Calculated properties

compound	symmetry	system	method	remark	result
the gas-phase protolysis Ti(OH)3F + H2O → Ti(OH)4 + HF	-	-	transition-state theory with Eckart tunneling on ωB97M-V//ωB97X-D3(BJ)	this method missed its lab check on rates	log10 of the per-collision reaction probability at 100 °C in the high-pressure limit -9.7; log10 of the per-collision reaction probability at 200 °C in the high-pressure limit -8.7; log10 of the per-collision reaction probability at 300 °C in the high-pressure limit -8.0; log10 of the per-collision reaction probability at 400 °C in the high-pressure limit -7.5
HfSiO4	I41/amd, No. 141	Bi(Si)	HSE06	this method missed its lab check on levels	zero-phonon line (ZPL) for electron capture at q = 0 4.17 eV; Franck–Condon relaxation energy on electron trapping by the 0 charge state 1.12 eV; average phonon energy for electron capture in charge state 0 78 meV; Huang–Rhys factor S (lower bound, electron capture, q = 0) 14.4; classical CC-diagram barrier to nonradiative electron trapping by a defect of charge 0 2.09 eV; PL peak position for radiative electron capture by the 0 charge state 3.06 eV
amorphous indium gallium zinc oxide with an atomic ratio of In:Ga:Zn = 2:3:1	-	O atom (of a hydroxyl; neighbours In at 2.20 Å (which has 6 O), In at 2.24 Å (5 O), In at 2.26 Å (5 O); H at 0.980 Å; 0.98 Å from the defect) at interstitial H (charge +1; as a hydroxyl; nearest metals Zn at 2.5 Å, Ga at 2.6 Å, In at 2.6 Å, In at 2.7 Å and In at 2.7 Å)	HSE06 on r2SCAN geometries	such values missed their lab check; a learned potential made the glass	NQCC C_Q for ¹⁷O -5.25 MHz; EFG asymmetry parameter η 0.22
Zn-doped wurtzite BeO with Zn on 25% of cation sites	-	stress-free, one quasi-random Be36Zn12O48 cell	r²SCAN	not checked against measurements	longitudinal wave velocity along the c axis at constant electric displacement 9.64 km/s
amorphous indium gallium zinc oxide with an atomic ratio of In:Ga:Zn = 1:4:1	-	Zn atom (bonded to 4 O; 3.44 Å from the defect) at an O vacancy with one H 3.1 Å away (charge -1; as H on metal; the missing O was bonded to 3 Ga; the metals nearest to the vacant site are Ga at 1.6 Å, Ga at 2.3 Å, Ga at 2.6 Å, Ga at 3.0 Å and Zn at 3.2 Å)	LAK on r2SCAN geometries	such values missed their lab check; a learned potential made the glass; it may ionize in a larger cell; metals trap two of the electrons, and in HSE06 such forms are almost never as stable as charge +1; includes a lasting rearrangement of the glass	⁶⁷Zn NMR quadrupolar coupling parameter C_Q 55.7 MHz
BH2I(ads) → BHI(ads) + H(ads) on the Mo(111) surface	-	-	harmonic transition-state theory on r2SCAN+rVV10//rev-vdW-DF2	the same calculation in rev-vdW-DF2 missed its lab check on barriers; the path may rise further; only an estimate, as no saddle converged; a reactant or product has no intact minimum; further bonds break past the saddle	base-10 logarithm of the forward reaction rate constant in s⁻¹ at 200 °C 12.2; base-10 logarithm of the forward reaction rate constant in s⁻¹ at 300 °C 12.2; base-10 logarithm of the forward reaction rate constant in s⁻¹ at 400 °C 12.3; log10 of the reactive sticking coefficient at 300 °C 0.0
wurtzite-type GaN with beryllium substituted on 12.5% and silicon on 12.5% of the cation sites	-	stress-free, one quasi-random Ga36Be6Si6N48 cell, uniform polarization reversal through the layered hexagonal structure	HSE06 on r2SCAN+rVV10 geometries	not checked against measurements	ΔE_sw (switching barrier) 465.8 meV per formula unit
an O vacancy near the interface of orthorhombic Hf0.5Zr0.5O2(100) on amorphous Al2O3	-	0.0 Å into the amorphous Al2O3 from interface 1	TASK	one site in one model; shallow levels aren't counted; a lower structure may be missing	stable charge state with the Fermi level at the VBM of orthorhombic Hf0.5Zr0.5O2 2 e; stable charge q for E_F at the CBM of orthorhombic Hf0.5Zr0.5O2 -1 e
gaseous Si(NHMe)	-	name: (methylamido)silicon	binary-encounter-Bethe (BEB) theory on G0W0 levels//ωB97X-D3(BJ)	not checked against measurements	electron-impact ionization rate constant (Maxwellian EEDF, T_e = 2 eV) 1e-15 m³/s; electron-impact ionization rate constant (Maxwellian EEDF, T_e = 3 eV) 5e-15 m³/s; electron-impact ionization rate constant (Maxwellian EEDF, T_e = 5 eV) 2.2e-14 m³/s; electron-impact ionization rate constant (Maxwellian EEDF, T_e = 10 eV) 8.6e-14 m³/s
SiH3SiH2SiH2 adsorbed on Si-terminated PtSi(011) (axes b < a < c) precovered with 3.8 CH2CHCH2 per nm²	-	1.58 nm² cell	rev-vdW-DF2	this method missed its lab check on clean surfaces	formation energy w.r.t. SiH4(g) + H2(g) -0.57 eV; change in adsorbate binding energy from the clean surface (positive = weakened, negative = strengthened) 0.49 eV
rutile TiO2	-	Hg(Ti), charge -1, spin 1/2, about Ci symmetry, nucleus: Hg with 6 O at 2.11 to 2.31 Å, part of the defect and with the most spin	PBEsol on HSE06 geometries	this charge is never the stable one	Voronoi atomic spin population ρ 0.216 electrons
interstitial Ru in amorphous MgAl2O4	-	charge -1, Fermi level at mid-gap, mean over cells' lowest sites	PBEsol on r2SCAN geometries	not checked against measurements; a learned potential made the glass	solution energy referenced to bulk Ru 5.90 eV; solution energy relative to a free Ru atom -1.87 eV
ordered Hf0.5Zr0.5O2	Pc, No. 7	(La(Zr) + Si(Hf)) complex, polar orthorhombic phase, Hf and Zr in alternate (001) planes, charge 0, spin 1/2, about C1 symmetry, nucleus: Zr with 7 O at 2.03 to 2.41 Å, 2.05 Å from the atom with the most spin	HSE06	a lower, rearranged state exists; the isotropic part is numerically unsure by about 3 MHz; the isotropic part lacks core polarization	zirconium-91 principal hyperfine coupling (smallest in magnitude) 7.43 MHz; zirconium-91 principal hyperfine coupling (intermediate in magnitude) 8.89 MHz; ⁹¹Zr hyperfine interaction tensor eigenvalue of greatest magnitude 9.65 MHz
heavily bismuth-doped In2O3 (Ia-3) with 6.25% indium-site substitution (1.9×10²¹ cm⁻³)	-	periodic array of neutral dopants, site beside 6 O, at the undoped r2SCAN lattice, site symmetry -3, no spin-orbit coupling	HSE06 on r2SCAN geometries	not checked against measurements; another form is close in energy, and other methods may prefer it	average energy of the Bi p states in the conduction band above the VB edge 5.72 eV; bottom of the Bi p level in the conduction band (above the valence band edge) 5.72 eV; highest energy of the Bi p-derived level in the conduction band, above the VBM 5.72 eV; filling of the Bi p level in the conduction band 0.0 %; share on Bi of the Bi p level in the conduction band 34 %
Ni2Si	Pnma	Nb migration by the vacancy mechanism, on Ni's site, paired with a vacancy of Ni, axes b < a < c	RPBE on r2SCAN geometries	not checked against measurements; activation energies built on it missed their lab check	diffusion barrier along [010] 1.63 eV; upper bound on the barrier to 3D long-range migration, E_m 1.99 eV; energy of the highest solute–vacancy exchange transition state above the lowest-energy solute–vacancy pair 1.23 eV
monoclinic ZrO2	-	(N(O) + Sr(Zr)) complex, charge -1, on the O site with 3 Zr at 2.05 to 2.16 Å, atom: Zr with 6 O at 1.97 to 2.42 Å and 1 N at 2.13 Å, 2.1 Å from the defect	PBEsol ΔSCF on r2SCAN geometries	such values missed their lab check, which had only other elements	Zr 3d binding energy shift with respect to the pristine bulk -0.59 eV
H3PO4 attack on a Si(OSiH3)3-OSiH3 cluster representing SiO2 with Si–O bond rupture in aqueous medium	-	3 further explicit waters, etchant at 1 mol/L, associative path	r2SCAN-D4/SMD//B3LYP-D4	this method missed its lab check	Gibbs free energy of the first transition state (Si-O bond formation) relative to the separated reactants at 25 °C 61.0 kJ/mol; G(first intermediate, adduct) − G(separated reactants) at 25 °C 51.8 kJ/mol
amorphous indium gallium zinc oxide with an atomic ratio of In:Ga:Zn = 2:1:1	-	O atom (bonded to 2 In, 1 Ga and 1 Zn; 3.33 Å from the defect) at an O vacancy with one H 3.4 Å away (charge -1; as H on metal; the missing O was bonded to 3 In and 1 Zn; the metals nearest to the vacant site are Ga at 1.6 Å, In at 1.7 Å, In at 2.4 Å, Zn at 3.0 Å and In at 3.6 Å)	r²SCAN	such values missed their lab check; a learned potential made the glass; metals trap two of the electrons, and in HSE06 such forms are almost never as stable as charge +1	NQCC C_Q for ¹⁷O 1.30 MHz; EFG asymmetry parameter η 0.84
amorphous indium-gallium oxide (1:1 In:Ga)	-	Ga atom (neighbours O at 1.84 and 1.92 Å; H at 1.63 Å; nearest metal In at 2.88 Å; 1.63 Å from the defect) with the most spin in its sphere at an O vacancy holding one H (charge 0; as H on metal; the missing O was bonded to 3 In and 1 Ga; nearest metals Ga at 1.7 Å, In at 2.2 Å, In at 2.7 Å, In at 2.8 Å and Ga at 3.5 Å)	HSE06 on r2SCAN geometries	a learned potential made the glass; this form is never the stable one in HSE06	spin-up minus spin-down s-electron count in the atomic PAW sphere 0.113 electrons; p-electron spin moment of the atom within its PAW sphere 0.121 electrons; local d spin magnetization in the PAW sphere 0.009 electrons
vapor-phase conversion of Si(CH3)3(N(CH3)2) to SiH(CH3)2(N(CH3)2) through ligand exchange with GeH4 (coproduct GeH3CH3)	-	-	PW6B95-D3(BJ)//ωB97X-D3(BJ)	not checked against measurements	enthalpy change from reactants to products at 298 K 18.2 kJ/mol
HF attack on an Y(OH)F(H2O)-OY(OH)2(H2O) cluster representing Y2O3 with Y–O bond rupture in aqueous medium	-	3 further explicit waters, etchant at 1 mol/L, a path on which the metal first binds the new group	ωB97M-V/SMD//B3LYP-D4	this method missed its lab check; the change with temperature is unreliable; the metal has fewer neighbors than in many solids, so may react far more easily than its film; the metal may hold too few waters; ωB97M-V's barriers on metals are below measured ones; forms with a further bridge, which can be much lower, were left out	Gibbs free energy barrier at 80 °C (largest rise from the reactants or any preceding minimum) 36.8 kJ/mol; log₁₀(k_TST/s⁻¹) per bond (80 °C, [etchant] = 1 M) 7.4
Nb	Im-3m	Rh migration by the vacancy mechanism, on Nb's site, paired with a vacancy of Nb	RPBE on r2SCAN geometries	the same calculation in r2SCAN missed its lab check on differences between solutes	activation energy of diffusion with equilibrium vacancies 3.84 eV; activation energy for diffusion with a frozen-in vacancy concentration 1.23 eV
Ru	Fm-3m, No. 225	in biaxial tension in (111), equal strains in the plane, free along its normal	r²SCAN	run without spin, though a magnetic state lies lower at the highest stress	in-plane Cauchy stress (σ_1 + σ_2)/2 under 0.8% biaxial strain 5.77 GPa; in-plane Cauchy stress (σ_1 + σ_2)/2 under 2% biaxial strain 13.5 GPa
adsorbed SiH2Cl2 on CoSi(100) (mixed Co/Si termination, CH2CHCH2 precoverage 3.4 nm⁻²)	-	1.17 nm² cell	rev-vdW-DF2	the layer rearranges into a higher form than its reference, and a lower one may exist; an adsorbed state may be short-lived; it may split as it lands	minimum adsorbate–surface Si–Co distance 2.19 Å; minimum adsorbate–surface H–Co distance 1.53 Å; minimum adsorbate–surface Cl–Co distance 2.42 Å; longest Cl-Si bond length in the adsorbate 2.27 Å; longest Si-H bond length in the adsorbate 1.88 Å
atomic N on the Mo/Si-terminated tetragonal MoSi2(110) surface	-	1.9 N atoms/nm², most stable site	rev-vdW-DF2	-	N z-coordinate relative to the top atoms of the clean slab (positive towards vacuum) 0.82 Å; shortest N–Si distance 1.74 Å; Bader net atomic charge Q(N) -1.92 e
baddeleyite-type HfO2	-	(C(O) + Lu(Hf)) complex, charge 0, spin 1/2, on the O site with 3 Hf at a mean 2.08 Å, about C1 symmetry, nucleus: Hf with 6 O at 2.07 to 2.27 Å and 1 C at 2.22 Å, 2.22 Å from the atom with the most spin	HSE06	the isotropic part lacks core polarization	¹⁷⁷Hf principal hyperfine coupling constant (smallest in magnitude) -17.5 MHz; intermediate-magnitude principal value of the ¹⁷⁷Hf hyperfine tensor -20.6 MHz; ¹⁷⁷Hf HFC principal value A_ii (greatest in magnitude) -21.8 MHz
alpha-Al2O3	R-3c	Y on Al's site next to interstitial O, charge -1, spin 1/2, about C1 symmetry, nucleus: O with 3 Al at 1.84 to 2.00 Å and 1 O at 1.86 Å, with the most spin	r2SCAN on HSE06 geometries	this charge is never the stable one; in a test radical the isotropic part was over 25% off the all-electron value	Fermi contact hyperfine coupling a_iso of ¹⁷O -90.2 MHz; anisotropic ¹⁷O hyperfine coupling constant b (A∥ = a + 2b) -88.6 MHz
aqueous hydrolysis of the silicon–nitrogen bond by H2O in silicon nitride modeled as the SiF3-N(SiH3)2 cluster	-	6 further explicit waters, in pure water, associative path	LC-ωPBE-D3(BJ)/SMD//B3LYP-D4	this method missed its lab check; the vibrations don't confirm a saddle	Gibbs free energy of the first transition state (Si-O bond formation) relative to the separated reactants at 25 °C 36.9 kJ/mol
epitaxial Ti film lattice-matched in plane to bare cubic TaN(100)	-	-	r2SCAN+rVV10	this method missed its lab check on wetting; includes a change of the substrate itself; a soft, vacancy-free slab, unlike the real crystal	layer 3 addition energy per atom, relative to the equilibrium bulk metal 0.15 eV
perovskite (BaTiO3)_8 containing 2 Ba-site Sr and 2 Ti-site Hf	-	one quasi-random cell, stress-free, space group Cm, pseudocubic axes a ≤ b ≤ c	PBEsol on r2SCAN+rVV10 geometries	not checked against measurements	mean Born effective charge Z*_aa of Sr 2.58 e; average Born effective charge of Sr along the b axis 2.58 e; Born effective charge along c averaged over all Sr ions 2.61 e; mean Born effective charge Z*_aa of Ba 2.75 e; average Born effective charge of Ba along the b axis 2.75 e; Born effective charge along c averaged over all Ba ions 2.83 e
shorted metal-ferroelectric-metal structure of Pca2_1 Hf0.5Zr0.5O2(001) with Ta-terminated TaN(111) as top and bottom electrodes	-	8 cation planes thick, ordered alloy, rock-salt TaN strained to fit the film, abrupt single-domain model, polarization counted from cubic fluorite, with 1/2 O removed for each outermost cation at its top interface, polarized away from the top interface	PBEsol with a finer k-mesh on r2SCAN+rVV10 geometries	not checked against measurements; an electrode reconstructed; an electrode reconstructed in the reference capacitor; includes any change in the interface's reconstruction	energy of the oxygen-poor interface relative to the stoichiometric one (uncorrected, chemical potential set by O2 at 0 K) 4.88 eV per O removed
B diffusion along the coincidence interface between Mo (110) and the (0001) face of β-Si3N4	-	matched at 15:2 surface cells, rotated by 19.5°, Si3N4 strained by 3.6% and 1.5%	r²SCAN	this method missed its lab check; an idealized interface; some host atoms leave their sites in the lowest form	energy of the B interstitial relative to the lowest-energy B configuration there 0.00 eV